At the RPBE on rescaled r²SCAN geometries level, a boron interstitial in Ta4N5 (I4/m, #87) (lowest-energy site, B coordinated by 3 N, relative to α-rhombohedral B) (remark: not checked against measurements) shows a solution energy (without zero-point energy) of 2.96 eV.
According to HSE, calcium at the gallium position neighboring phosphorus at the nitrogen position in wurtzite GaN (P63mc, #186) (net magnetization 1 μB (q = +2), 0 μB (q = +1), metastable geometry for q = +2) (remark: it has rearranged away from the named sites; one charge is never the lowest (negative U); such values missed their lab check) has an emission width at 0 K (electron capture at charge +2) of 0.45 eV.
At the ωB97M-V/C-PCM//B3LYP-D4 level, the cleavage of the Si–Br bond in the Si(SiH3)3–Br cluster model of halogen-etched silicon by HF2⁻ in aqueous solution (etchant 1 mol dm⁻³, 1 additional explicit solvent water, associative mechanism) (remark: this method missed its lab check; the change with temperature is unreliable; rough, as its top isn't a saddle; with so few waters the barrier may be far off) shows a log10 of the Eyring rate per bond in s⁻¹ (80 °C, 1 mol/L of etchant) of 6.9.
At the rev-vdW-DF2 level, the reaction RuF5* → RuF4* + F* on Ru(0001) precovered with 13.8 Al per nm² (1.02 nm² cell) (remark: further bonds break past the saddle) shows a Ru-F distance in the transition state (breaking bond) of 2.26 Å, a magnitude of the transition state's imaginary frequency (rigid slab) of 267 cm-1, a net Bader charge on the adsorbate in the transition state of -3.37 e and a zero-point correction to the forward barrier of -0.03 eV.
According to r²SCAN-D4//ωB97X-D3(BJ), the gas-phase protolysis Ti(CH3)2Cp2 + N2H4 → Ti(NH2NH)(CH3)Cp2 + CH4 (remark: the same calculation in ωB97M-V missed its lab check on activation energies) has an activation enthalpy at 298 K (from separated reactants, singlet path) of 82.7 kJ/mol.
According to HSE06 (relaxed in HSE06), interstitial O in amorphous In-Ga-O with an In/Ga atomic ratio of 1/2 (remark: a learned potential made the glass; not checked against measurements; it may sooner change its charge at some sites; a lower hop is often missed) has a standard deviation over sites of the lowest single-hop barrier (charge -2, the spare oxide ion moves on) of 0.31 eV.
According to r²SCAN, near-interface H interstitial in SiO2/Si(110) (5.2 Å deep in the amorphous SiO2 measured from interface #2, number of bonds: 1 to O for charge +1 e, 1 to Si for charge -1 e) (remark: one site in one model; shallow levels aren't counted) has a stable charge across the gap of Si of 1 e.
According to ωB97M-V//r²SCAN+rVV10, the etch step CH3Cl(g) → CH3 (on 1 O) + Cl (on 1 Al), with the surface's O-Al and O-Al formed (CH3Cl breaking its C-Cl bond) on bare α-Al2O3(0001) (1.37 nm² cell) (remark: not checked against measurements) has an adsorption energy before reaction (negative if bound) of -0.93 eV and a reaction energy (from the separated reactants to the product) of -1.87 eV.
According to rev-vdW-DF2, the band of the rock of CH3 bonded to Hf (the lower in wavenumber of 2 such; one mode per cell) at the reacting site after the step O-H* + Hf(MeCp)2Me(OMe) → O-Hf(MeCp)2Me* + MeOH on low-cristobalite SiO2(101) (single-silanol coverage: 4.9 nm⁻²) (1.6 nm² surface cell) (remark: such values missed their lab check in r2SCAN+rVV10; the product may have lower forms) has a harmonic wavenumber of 586 cm-1.
According to r²SCAN+rVV10, the reaction Ge-Ge + HF → Ge-F + H-Ge of one molecule with one Ge-Ge bond in a-GeSe (for a typical Ge–Ge bond of 2.5 Å, with 2 Se and 2 Ge neighbors on the attacked atom and 2 Se and 2 Ge on the leaving atom, whose other bonds make angles of 92°, 99° and 144° with this bond) (remark: a learned potential made the glass) has a calculated gap of the cell at Γ (before the molecule comes) of 0.94 eV, a calculated gap of the cell at Γ (with the molecule beside it, before it reacts) of 0.96 eV, a calculated gap of the cell at Γ (at the transition state) of 0.98 eV and a calculated gap of the cell at Γ (in the product) of 0.97 eV.
At the harmonic transition-state theory on r²SCAN+rVV10//rev-vdW-DF2 level, HCN* → CN* + H* on Al-precovered Al/Ir-terminated IrAl(110) (15.6 Al/nm²) (supercell area of 1.02 nm²) (remark: the same calculation in rev-vdW-DF2 missed its lab check on clean surfaces' barriers; the surface itself rearranges) shows a log10 of the backward rate constant in s⁻¹ (300 °C, per site at unit coverages) of 5.7.
At the harmonic transition-state theory on rev-vdW-DF2 level, Si3H8(ads) → SiH3SiH2SiH2(ads) + H(ads) on Si-terminated NiSi2(111), CO-precovered at 7.8 nm⁻² (supercell area of 1.15 nm²) (remark: this method missed its lab check on clean surfaces' barriers; the surface itself rearranges; the layer rearranges into a lower form than its reference; an adsorbed state may be short-lived; the layer has a lower arrangement that the search missed; counts from the reactant's rearranged layer; the top may be too high, as its layer is in a higher form than the reactant's; the layer is metastable) shows a log10 of the forward rate constant in s⁻¹ (200 °C) of 4.2, a log10 of the forward rate constant in s⁻¹ (300 °C) of 5.4 and a log10 of the forward rate constant in s⁻¹ (400 °C) of 6.3.
At the r²SCAN level, a Ga atom (bonded to 4 O; 3.95 Å from the defect) at an O vacancy (charge 0; the missing O was bonded to 1 Ga and 2 Zn; nearest metals Ga at 1.5 Å, Zn at 1.6 Å, Zn at 2.5 Å, Ga at 3.2 Å and Ga at 3.5 Å) in a-GaZnO (Ga:Zn = 5:1) (remark: not checked against measurements; a learned potential made the glass; with the core hole its sign may differ) shows an initial-state Ga 1s binding-energy shift (relative to its element's mean in the defect-free film) of 0.32 eV and an initial-state Ga 1s binding-energy shift (relative to the same atom without the defect) of -0.06 eV.
At the rev-vdW-DF2 level, Al(C2H5)I(ads) → Al(C2H5)(ads) + I(ads) on Al-terminated D023-ZrAl3(110) (remark: this method puts whole depositions too far uphill) shows a reaction energy (each species adsorbed separately) of -0.13 eV.
According to GGA-PBEsol, Mg segregant at the Σ3 (112)[1-10] STGB in bcc W (one solute per 0.74 nm² of boundary area) (remark: only its sign in r2SCAN was checked against measurements) has a Rice-Wang change in the work of separation per solute atom (negative if embrittling) (solute at its most stable site on either fracture surface) of -2.15 eV.
According to PBEsol ΔSCF on r²SCAN+rVV10 geometries, an F atom (bonded to W, and to Hf of the surface; one of 3 alike) of intact adsorbed WF6 on amorphous HfO2 surface with F at an areal density of 6.7 atoms/nm² (adsorbed at an areal density of 0.84/nm²) (remark: its lab check passed, but had no case like this; one small patch, and a learned potential made the glass; the surface is metastable, as it has a lower form; a bond of the surface opens) has a core-level F 1s binding energy (from the vacuum level of the adsorbate-free surface, calibrated to one measured line) of 690.88 eV.
At the r²SCAN on r²SCAN+rVV10 geometries level, the reaction Si-N + HCl → Si-Cl + H-N of one molecule with one Si-N bond in a-Hf2Si2O5N2 (cleavage of one 1.75 Å bond selected for a low-lying TS, attacked Si coordinated to 2 O and 2 N, departing N to 3 Si at 110° and 120° relative to the cleaved bond) (remark: barely checked against measurements; a learned potential made the glass; other bonds change too; probably about 0.2 eV too low, to judge by coupled cluster on molecules; the search is unsure in glasses with a metal; the attacked bond doesn't fully break; a higher saddle may lie on the way) shows a transition-state energy (relative to the free gas and the empty glass) of 1.70 eV.
According to PBEsol on HSE06 geometries, N on O's site with added H (charge +4; spin moment 2 μB; 0.4 Å into the amorphous InGa3Zn2O8 from the interface; nearest its centre are O at 1.3 Å, Al at 1.9 Å and O at 1.9 Å) in a stack of amorphous Al2O3/amorphous InGa3Zn2O8 heterostructure (remark: atoms' shifts narrowly missed their lab check; one small model of the interface; includes a wider rearrangement of the stack; an unsure alignment) has an initial-state O 1s binding-energy shift caused by the defect (one atom 1.3 Å from the defect's centre) of -0.03 eV, an initial-state Al 2p binding-energy shift caused by the defect (one atom 1.9 Å from the defect's centre) of 0.15 eV, an initial-state O 1s binding-energy shift caused by the defect (one atom 1.9 Å from the defect's centre) of 2.90 eV, an initial-state Al 2p binding-energy shift caused by the defect (one atom 2.3 Å from the defect's centre) of 0.44 eV, an initial-state O 1s binding-energy shift caused by the defect (one atom 2.4 Å from the defect's centre) of 0.81 eV and an initial-state Zn 2p binding-energy shift caused by the defect (one atom 2.6 Å from the defect's centre) of 1.06 eV.
According to PBEsol on rescaled r²SCAN geometries, a suspended (111)-oriented film, 1.77 nm in thickness, of RuSi (Pm-3m, #221) (21 atomic layers, Si-terminated on both sides, T = 300 K, transport along [1-21]) (remark: not checked against measurements) has a ballistic conductance per width (Fermi level shifted by -0.2 eV) of 10.8 G₀/nm.
At the r²SCAN on HSE06 geometries level, nitrogen at the oxygen position neighboring nitrogen at the oxygen position in A-type La2O3 (charge +2, spin 1, on the O site with 6 La at a mean 2.73 Å and the O site with 4 La at a mean 2.39 Å, about Cs symmetry, nucleus: O with 4 La at 2.36 to 2.42 Å, 3.15 Å from the atom with the most spin, mean of 2 alike) shows a net spin on the atom (in its Voronoi cell) of 0.016 electrons.
At the PBEsol on r²SCAN geometries level, bismuth at the iridium position in IrO2 (P42/mnm, #136) (rich limits from the elemental reference phases or the onset of spontaneous vacancy formation, neglecting secondary compound phases) (remark: not checked against measurements) shows a solution energy (Ir-rich, Bi from bulk Bi) of 0.82 eV and a solution energy (O-rich, Bi from bulk Bi) of -1.84 eV.
According to r²SCAN, interstitial F in cubic Sc2O3 (Ia-3) (remark: the guest may have taken a host atom's site) has a Bader charge of the F atom (defect charge +1) of -0.83 e.
According to r²SCAN+rVV10, one Sr atom on a free-standing octahedral (1T) PtS2 monolayer missing one S atom from its upper face (as-landed position, atom supplied from below) has a Bader charge of Sr of 1.55 e, a Hirshfeld moment of Sr of 0.00 μB, a net spin moment of 0.0 μB, a shortest Sr-S distance of 2.75 Å and a shortest Sr-Pt distance of 3.06 Å.
According to r²SCAN, an O atom (bonded to 2 In and 2 Zn at 1.90 to 2.21 Å) in amorphous In-Ga-Zn-O (In:Ga:Zn = 2:1:3) (quenched structure 6, no defects) (remark: such values missed their lab check; a learned potential made the glass) has a quadrupole coupling C_Q of ¹⁷O of 3.32 MHz and a field-gradient asymmetry η of 0.43.
According to GGA-PBEsol, randomly placed Ag atoms on Cu sites in Cu (Fm-3m) (5.8 per 100 lattice sites) has a density of 9.42 g/cm³ and a volume change from the perfect crystal with as many sites (uncertain by 0.5 points or more) of 3.4 %.
According to RPBE//r²SCAN+rVV10, the reaction N-SiH(NMe2)2* + N → N-Si(NMe2)2* + NH (hydrogen abstraction by a radical; following N-H* + SiH(NMe2)3 → N-SiH(NMe2)2* + HNMe2; the grafted Si is bonded to one NH of the surface) on β-Si3N4(0001) with respective NH2 and NH surface densities of 6.0 and 6.0 nm⁻² (cell area 1.50 nm²) (remark: not checked against measurements; no other adsorption site was searched) has an adsorption energy before reaction (negative if bound) of 0.05 eV.
According to GGA-PBEsol, a random distribution of interstitial boron in Al3Sc (Pm-3m, #221) (defect-to-lattice-site ratio 2.9:100) has a typical distance from B to the nearest B of 5.58 Å, a typical distance from B to the nearest Sc of 2.21 Å, a typical distance from B to the nearest Al of 2.08 Å, a typical distance from Sc to the nearest Sc of 4.06 Å, a typical distance from Sc to the nearest Al of 2.86 Å and a typical distance from Al to the nearest Al of 2.86 Å.
At the HSE level, nitrogen at the oxygen position neighboring phosphorus at the silicon position in ZrSiO4 (I41/amd, #141) (charge -1, spin 1/2, about C1 symmetry, nucleus: O with 1 Si at 1.61 Å and 2 Zr at 2.19 to 2.21 Å, 2.21 Å from the atom with the most spin) (remark: this charge is never the stable one) shows an isotropic ¹⁷O hyperfine coupling a of 6.35 MHz, an axial ¹⁷O hyperfine coupling b (A∥ = a + 2b) of -1.66 MHz, a net spin on the atom (in its Voronoi cell) of 0.040 electrons, a net s spin on the atom (in its PAW sphere) of -0.001 electrons and a net p spin on the atom (in its PAW sphere) of 0.001 electrons.
According to PBEsol on r²SCAN geometries, zirconium at the molybdenum position in MoN (Pnma, #62) (remark: not checked against measurements; the perfect host can distort, which makes this less sure) has a solution energy (against bulk Zr and bulk Mo) of -1.83 eV.
According to BEEF-vdW on rev-vdW-DF2 geometries, an ordered monolayer of the thiol C8H18S (R-SH → RS* + ½ H2, R = octyl) on pristine ZrN(100) (packing density 4.77 molecules/nm², 1 per supercell) (remark: this kind of calculation missed its lab check; such changes were mostly too negative) has a change in work function on coating of 0.99 eV.
At the DFT-LDA level, polar o-phase (Pca21) HfO2 containing uncompensated O vacancies at a site concentration of 3.12% (Hf32O62 supercell of a (001) film at -2% biaxial strain, uniform switching path through the tetragonal structure) (remark: the same calculation in r2SCAN+rVV10 missed its lab check; real films switch at far lower fields) shows an intrinsic coercive field from the path's steepest slope (forward) of 18.8 MV/cm and an intrinsic coercive field from the path's steepest slope (backward) of 18.8 MV/cm.
According to LAK on r²SCAN geometries, a Zn atom (neighbours O at 1.98, 2.09 and 2.10 Å; H at 1.75 Å; nearest metal Ga at 2.74 Å; 1.68 Å from the defect) at an O vacancy holding one H (charge 0; as H on metal; the missing O was bonded to 2 Ga and 1 Zn; nearest metals Zn at 1.7 Å, Ga at 2.1 Å, Ga at 2.1 Å, Ga at 3.4 Å and Zn at 3.4 Å) in a-GaZnO (Ga:Zn = 1:2) (remark: a learned potential made the glass; it may ionize in a larger cell; this form is never the stable one in HSE06) has a net s spin on the atom (in its PAW sphere) of 0.007 electrons, a net p spin on the atom (in its PAW sphere) of 0.013 electrons and a net d spin on the atom (in its PAW sphere) of 0.013 electrons.